We ran r2SCAN ΔSCF on r2SCAN+rVV10 geometries on a C atom (in C5HF6O2; bonded to 3 F and C; one of 2 alike) of reacted hexafluoroacetylacetone (enol) (split into C5HF6O2 (on Hf) and H (on O)) on hydroxyl-terminated monoclinic HfO₂ (1̄11) (terminal OH: 2.3 nm⁻², bridging OH: 2.3 nm⁻², H₂O: 2.3 nm⁻²) (adsorbed at an areal density of 0.76/nm²) (remark: not checked against measurements; other products may be lower) and found that its core-level C 1s binding-energy shift (relative to C bonded to 3 F and C in gaseous Hhfac, a mean over 2 such atoms) is -1.57 eV, its initial-state part of the C 1s shift (relative to C bonded to 3 F and C in gaseous Hhfac, a mean over 2 such atoms) is -0.56 eV and its final-state (screening) part of the C 1s shift (relative to C bonded to 3 F and C in gaseous Hhfac, a mean over 2 such atoms) is -1.01 eV.
We ran PBEsol ΔSCF on r2SCAN+rVV10 geometries on a C atom (in a molecule with no bond to the surface; bonded to 3 H and C; one of 4 alike) of intact adsorbed Si(OEt)4 on β-Si₃N₄(0001) (6.0 NH₂/nm², 6.0 NH/nm²) (adsorbed at an areal density of 0.67/nm²) (remark: not checked against measurements) and found that its core-level C 1s binding-energy shift (relative to C bonded to 3 H and C in gaseous Si(OEt)4) is -0.72 eV.
We ran RPBE ΔSCF on r2SCAN+rVV10 geometries on a C atom (in C14H20HfO; bonded to 2 C and Hf, and to Mo of the surface) of reacted Hf(MeCp)2Me(OMe) (rearranged) on bare Mo(110) (coverage 0.65 per nm²) (remark: not checked against measurements; other products may be lower) and found that its core-level C 1s binding-energy shift (relative to C bonded to H, 2 C and Hf in gaseous Hf(MeCp)2Me(OMe), a mean over 4 such atoms, after adding the adsorbate-free surface's work function) is -1.99 eV.
When a C atom (in C2H5S; bonded to 2 H, C and S) of reacted EtSH (split into C2H5S (on Si) and H (on Si)) on bare Si(111), with adatoms and rest atoms (2×2) (adsorbed at an areal density of 0.65/nm²) is calculated with r2SCAN ΔSCF on r2SCAN+rVV10 geometries (remark: not checked against measurements; the real surface's full reconstruction is left out; other products may be lower), the core-level C 1s binding-energy shift (relative to C bonded to 2 H, C and S in gaseous EtSH) is -1.64 eV, the initial-state part of the C 1s shift (relative to C bonded to 2 H, C and S in gaseous EtSH) is 0.31 eV and the final-state (screening) part of the C 1s shift (relative to C bonded to 2 H, C and S in gaseous EtSH) is -1.95 eV.
We ran RPBE ΔSCF on r2SCAN+rVV10 geometries on a C atom (bonded to 2 H and 2 C; one of 2 alike) of intact adsorbed trimethyl(pyrrolidino)silane on bare W(110) slab (adsorbed at an areal density of 0.88/nm²) (remark: not checked against measurements) and found that its core-level C 1s binding-energy shift (relative to C bonded to 2 H and 2 C in gaseous SiMe3(NC4H8), after adding the adsorbate-free surface's work function) is -0.18 eV.
We ran PBEsol ΔSCF on r2SCAN+rVV10 geometries on a C atom (in C9H24NO3Si, which has no bond to the surface; bonded to 2 H, O and C; 3.9 Å above the adsorbate-free surface's top heavy atom) of reacted (3-aminopropyl)triethoxysilane (turned into C9H24NO3Si (with H from the slab, with no bond to the surface)) on H/Ru(0001) (1 ML, fcc hollow) (adsorbed at an areal density of 0.63/nm²) (remark: not checked against measurements; other products may be lower; the hole is probably overscreened in this small cell) and found that its core-level C 1s binding-energy shift (relative to C bonded to 2 H, O and C in gaseous APTES, after adding the adsorbate-free surface's work function) is -0.24 eV.
When a C atom (bonded to O and 2 C, and to Ge of the surface) of intact adsorbed acetylacetone (enol) on (100)-oriented Si₀.₅Ge₀.₅ with a bare surface (tilted dimers, p(2×2) superstructure) (adsorbed at an areal density of 0.82/nm²) is calculated with PBEsol ΔSCF on r2SCAN+rVV10 geometries (remark: not checked against measurements; one random arrangement of the alloy), the core-level C 1s binding-energy shift (relative to C bonded to O and 2 C in gaseous Hacac, 1.25, 1.43 and 1.50 Å from its heavy neighbours) is -2.26 eV.
We ran HSE06 ΔSCF on r2SCAN geometries on the B–Sc complex (B_{Si}–Sc_{Si}) in 4H-silicon carbide (4H polytype, charge 0, on the Si site with 4 C at 1.88 to 1.89 Å, atom: C with 1 B at 1.61 Å, 1 C at 1.84 Å, 2 Si at 1.99 to 2.00 Å and 1 Sc at 2.34 Å, 1.6 Å from the defect) (remark: such values missed their lab check) and found that its core-level C 1s binding-energy shift (relative to the same site in the perfect crystal) is 1.41 eV and its core-level C 1s binding-energy shift (relative to the mean over C's sites in the perfect crystal) is 1.38 eV.
When a C atom (bonded to H, 2 C and Mg; one of 2 alike) of intact adsorbed Mg(EtCp)2 on hydroxylated α-Al₂O₃(0001) slab carrying 15.3 bridging OH groups per square nanometer of surface (adsorbed at an areal density of 0.73/nm²) is calculated with PBEsol ΔSCF on r2SCAN+rVV10 geometries (remark: not checked against measurements; partly dissociated, with a bond stretched by over 18%), the core-level C 1s binding-energy shift (relative to C bonded to H, 2 C and Mg in gaseous Mg(EtCp)2, C-C 1.42 Å, C-Mg 2.32 Å) is -3.09 eV.
We ran PBEsol ΔSCF on r2SCAN+rVV10 geometries on a C atom (bonded to N and 2 C, and to Ir of the surface; one of 2 alike) of intact adsorbed benzotriazole on bare Ir(111) slab (adsorbed at an areal density of 0.98/nm²) (remark: not checked against measurements) and found that its core-level C 1s binding-energy shift (relative to C bonded to N and 2 C in gaseous benzotriazole, a mean over 2 such atoms, after adding the adsorbate-free surface's work function) is -0.50 eV.
We ran r2SCAN ΔSCF on r2SCAN+rVV10 geometries on a C atom (bonded to H, 2 C and Co; one of 5 alike) of intact adsorbed CoCp(CO)2 on bare Ge(100) p(2×2) surface with tilted dimers (adsorbed at an areal density of 0.78/nm²) (remark: not checked against measurements; less sure, as electrons probably drifted into a level that the hole pulls down) and found that its core-level C 1s binding-energy shift (relative to C bonded to H, 2 C and Co in gaseous CoCp(CO)2) is -0.52 eV and its final-state (screening) part of the C 1s shift (relative to C bonded to H, 2 C and Co in gaseous CoCp(CO)2) is -1.99 eV.
When a C atom (in C9H24N3Zr; bonded to 3 H and N; 3.3 Å above the adsorbate-free surface's top heavy atom) of the adsorbed product of the step O-H* + Zr(NEtMe)4 → O-Zr(NEtMe)3* + HNEtMe on low-cristobalite SiO₂ (101) facet terminated by single silanols at 4.9/nm² (adsorbed at an areal density of 0.61/nm²) is calculated with r2SCAN ΔSCF on r2SCAN+rVV10 geometries (remark: not checked against measurements; the product may have lower forms), the core-level C 1s binding-energy shift (relative to C bonded to 3 H and N in gaseous Zr(NEtMe)4, a mean over 4 such atoms) is 0.29 eV, the initial-state part of the C 1s shift (relative to C bonded to 3 H and N in gaseous Zr(NEtMe)4, a mean over 4 such atoms) is 0.69 eV and the final-state (screening) part of the C 1s shift (relative to C bonded to 3 H and N in gaseous Zr(NEtMe)4, a mean over 4 such atoms) is -0.40 eV.
We ran r2SCAN ΔSCF on r2SCAN+rVV10 geometries on a C atom (bonded to 3 H and N; one of 4 alike) of intact adsorbed Hf(NEtMe)4 on bare AlN(10-10) (coverage 0.59 per nm²) (remark: not checked against measurements; partly dissociated, with a bond stretched by over 18%; at best metastable, as a reacted form is lower) and found that its core-level C 1s binding-energy shift (relative to C bonded to 3 H and N in gaseous Hf(NEtMe)4, a mean over 4 such atoms) is -0.49 eV, its initial-state part of the C 1s shift (relative to C bonded to 3 H and N in gaseous Hf(NEtMe)4, a mean over 4 such atoms) is 0.83 eV and its final-state (screening) part of the C 1s shift (relative to C bonded to 3 H and N in gaseous Hf(NEtMe)4, a mean over 4 such atoms) is -1.32 eV.
When a C atom (in C5HF4O2; bonded to 2 F and C; one of 2 alike) of reacted hexafluoroacetylacetone (enol) (split into C5HF4O2 (on Ti), 2 × F (on Ti) and H (on Ti)) on bare Ti(0001) slab (adsorbed at an areal density of 0.84/nm²) is calculated with RPBE ΔSCF on r2SCAN+rVV10 geometries (remark: not checked against measurements; other products may be lower), the core-level C 1s binding-energy shift (relative to C bonded to 3 F and C in gaseous Hhfac, a mean over 2 such atoms, after adding the adsorbate-free surface's work function) is -6.00 eV.
When a C atom (bonded to 1 C at 1.64 Å and 3 Si at 1.90 to 1.92 Å; 3.2 Å from the defect's centre; 1.3 Å into the 4H-SiC from the interface at the Si face (0001) of 4H-SiC) at a regular C-C bond with added 2 H (charge +2; 0.1 Å into the 4H-SiC from the interface at the Si face (0001) of 4H-SiC) in a stack of SiO2 on the polar faces of 4H-SiC (model 4) is calculated with PBEsol ΔSCF on HSE06 geometries (remark: atoms' shifts narrowly missed their lab check; one small model of the interface; a bond of the stack has broken; the named bond stays whole, and another breaks), the core-level C 1s binding-energy shift (relative to the same atom without the defect) is 0.73 eV, the initial-state part of the C 1s shift (relative to the same atom without the defect) is 0.75 eV and the final-state (screening) part of the C 1s shift (relative to the same atom without the defect) is -0.02 eV.
We ran PBEsol ΔSCF on r2SCAN+rVV10 geometries on a C atom (bonded to 3 H and C; one of 4 alike) of intact adsorbed SiH3(NiPr2) on bare anatase-phase TiO₂ (101) substrate (adsorbed at an areal density of 0.86/nm²) (remark: not checked against measurements) and found that its core-level C 1s binding-energy shift (relative to C bonded to 3 H and C in gaseous SiH3(NiPr2)) is -0.25 eV.
When the Mg–Si complex (Mg_{C}–Si_{C}) in cubic diamond (carbon) (charge 0, atom: C with 3 C at 1.52 to 1.54 Å and 1 Si at 1.82 Å, 1.8 Å from the defect) is calculated with r2SCAN ΔSCF (remark: such values missed their lab check; one k-point can split like atoms by about 0.3 eV), the core-level C 1s binding-energy shift (relative to the perfect crystal) is -1.57 eV, the initial-state part of the C 1s shift (relative to the perfect crystal) is -1.55 eV and the final-state (screening) part of the C 1s shift (relative to the perfect crystal) is -0.02 eV.
When a C atom (in C2H6In; bonded to 3 H and In; C-In 2.13 Å) of reacted InMe3 (split into C2H6In (on F and O) and CH3 (on Zn)) on wurtzite ZnO(101̄0) fluorinated to 11.9 F/nm² (adsorbed at an areal density of 0.75/nm²) is calculated with PBEsol ΔSCF on r2SCAN+rVV10 geometries (remark: not checked against measurements; the surface is metastable, as it has a lower form; other products may be lower), the core-level C 1s binding-energy shift (relative to C bonded to 3 H and In in gaseous InMe3) is 0.45 eV.